HSE06 on r²SCAN geometries gives a Ga atom (with a share of the trapped electrons; neighbours O at 1.86, 1.91 and 2.17 Å; nearest metal Ga at 2.53 Å; 2.53 Å from the defect) at interstitial H (charge -1; as a hydroxyl; nearest metals Zn at 2.4 Å, Zn at 2.5 Å, Ga at 2.5 Å, Zn at 2.9 Å and Zn at 3.1 Å) in amorphous InGaZnO4 quenched at 270 K/ps (remark: such values missed their lab check; a learned potential made the glass; metals trap two of the electrons, and in HSE06 such forms are almost never as stable as charge +1) a ⁷¹Ga quadrupole coupling C_Q (eQV_zz/h) of 37.9 MHz and a η_Q of 0.84.

HSE06 on r²SCAN geometries gives a Ga atom (neighbours O at 1.85, 1.86, 1.87 and 1.90 Å; nearest metal Zn at 2.85 Å; 2.44 Å from the defect) at interstitial H (charge +1; as a hydroxyl; nearest metals Ga at 2.4 Å, Zn at 2.6 Å, Zn at 2.8 Å, Ga at 2.8 Å and In at 3.0 Å) in a-InGaZnO (In:Ga:Zn = 1:1:2) (remark: such values missed their lab check; a learned potential made the glass) a ⁷¹Ga quadrupole coupling C_Q (eQV_zz/h) of -19.1 MHz and a η_Q of 0.65.

r²SCAN with semicore states predicts that a Ga atom (bonded to 4 O at 1.85 to 1.90 Å) in a-InGaZnO (In:Ga:Zn = 1:3:2) (pristine, quenched model 4) (remark: such values missed their lab check; a learned potential made the glass) has a ⁷¹Ga quadrupole coupling C_Q (eQV_zz/h) of -10.1 MHz.

DFT (r2SCAN) predicts that a Ga atom (bonded to 4 O; 3.85 Å from the defect) at an O vacancy holding one H (charge +1; as H on metal; the missing O was bonded to 3 Ga; nearest metals Ga at 1.8 Å, Ga at 1.8 Å, Ga at 2.2 Å, Ga at 3.5 Å and Ga at 3.9 Å) in amorphous In-Ga oxide (In:Ga = 1:5) (remark: such values missed their lab check; a learned potential made the glass) has a ⁷¹Ga quadrupole coupling C_Q (eQV_zz/h) of -10.3 MHz and a η_Q of 0.60.

LAK on r²SCAN geometries gives a Ga atom (bonded to 4 O; to 5 O without the defect; 2.30 Å from the defect) at an O vacancy holding one H (charge +1; as H on metal; the missing O was bonded to 4 Ga; nearest metals Ga at 1.8 Å, Ga at 2.1 Å, Ga at 2.2 Å, Ga at 2.3 Å and Ga at 3.4 Å) in Ga2O3 with an amorphous structure (remark: such values missed their lab check; a learned potential made the glass) a ⁷¹Ga quadrupole coupling C_Q (eQV_zz/h) of -17.0 MHz.